DFT results

When the non-close-packed step running along [11-2] on the (111) surface of CoSi2 (fluorite structure, unreconstructed, terrace ending in a whole Si-Co-Si layer, one layer high, from the vicinal (132) surface with terraces 7.5 Å wide, second lowest-energy edge termination in PBEsol at midway chemical potentials, whose least coordinated atom is Si with 5 neighbours, stoichiometric, for the Co atom with 7 neighbours within 2.76 Å) is calculated with GGA-PBEsol, the outward displacement from the bulk position normal to the vicinal surface is 0.06 Å, the mean signed deviation of bond lengths from their bulk values is 0.1 % and the centre of the occupied d band (εd − EF) is -2.16 eV.

When the step along [010] on the Al-ended (100) surface of NiAl (space group Pm-3m) (unreconstructed, one layer high, from the vicinal (301) surface with terraces 8.6 Å wide, second lowest-energy edge termination in PBEsol at midway chemical potentials, whose least coordinated atom is Al with 6 neighbours, with 0.5 more Al atoms per period than the crystal and its terraces would have, mean over the Ni atoms with 13 neighbours within 2.98 Å) is calculated with GGA-PBEsol, the outward displacement from the bulk position normal to the vicinal surface is 0.09 Å, the mean signed deviation of bond lengths from their bulk values is 1.1 % and the centre of the occupied d band (εd − EF) is -2.27 eV.

When the step running along the [3-31] direction on the (110) facet of MoSi2 (C11b structure, unreconstructed, one layer high, from the vicinal (3 2 -3) surface with terraces 5.6 Å wide, for the Mo atom with 8 neighbours within 3.13 Å) is calculated with GGA-PBEsol, the outward displacement from the bulk position normal to the vicinal surface is -0.10 Å, the mean signed deviation of bond lengths from their bulk values is -1.5 % and the centre of the occupied d band (εd − EF) is -2.46 eV.

We ran GGA-PBEsol on the step running along the [010] direction on the (100) facet of TiN (space group #225) (unreconstructed, one layer high, from the vicinal (501) surface with terraces 10.5 Å wide, for the N atom with 4 neighbours within 2.53 Å) and found that its outward displacement from the bulk position normal to the vicinal surface is 0.05 Å and its mean signed deviation of bond lengths from their bulk values is -0.5 %.

We ran r²SCAN on a Cu(100) slab (space group #225) (16.1 Å slab, relaxed in the 1×1 cell, cut between atomic planes 1.79 Å apart, for the outermost Cu atom) and found that its out-of-plane displacement Δz from the bulk site (positive outward) is -0.04 Å, its displacement parallel to the surface from the ideal bulk site is 0.00 Å, its partial charge from Bader analysis is -0.02 e and its nearest-neighbor Cu-Cu distance is 2.488 Å.

We ran r²SCAN on a Mo(111) slab (space group #229) (15.5 Å slab, relaxed in the 1×1 cell, cut between atomic planes 0.91 Å apart, for the Mo atom 2.45 Å below the outermost atom) and found that its out-of-plane displacement Δz from the bulk site (positive outward) is 0.01 Å, its displacement parallel to the surface from the ideal bulk site is 0.00 Å, its partial charge from Bader analysis is 0.10 e and its nearest-neighbor Mo-Mo distance is 2.446 Å.

When the step running along the [1-10] direction on the (110) facet of AlRu (space group #221) (unreconstructed, one layer high, from the vicinal (5 5 -1) surface with terraces 14.9 Å wide, lowest-energy edge termination in PBEsol at midway chemical potentials, whose least coordinated atom is Al with 7 neighbours, with 0.5 more Al atoms per period than the crystal and its terraces would have, for the Ru atom with 11 neighbours within 3.09 Å) is calculated with GGA-PBEsol, the outward displacement from the bulk position normal to the vicinal surface is 0.05 Å, the mean signed deviation of bond lengths from their bulk values is 0.4 % and the centre of the occupied d band (εd − EF) is -1.91 eV.

We ran GGA-PBEsol on the non-close-packed step running along [11-2] on the (111) surface of ScAl3 (L12 structure, unreconstructed, one layer high, from the vicinal (132) surface with terraces 5.8 Å wide, lowest-energy edge termination in PBEsol at midway chemical potentials, whose least coordinated atom is Sc with 6 neighbours, with 0.33 more Sc atoms per period than the crystal and its terraces would have, mean over the Al atoms with 10 neighbours within 3.46 Å) and found that its outward displacement from the bulk position normal to the vicinal surface is 0.12 Å and its mean signed deviation of bond lengths from their bulk values is 0.3 %.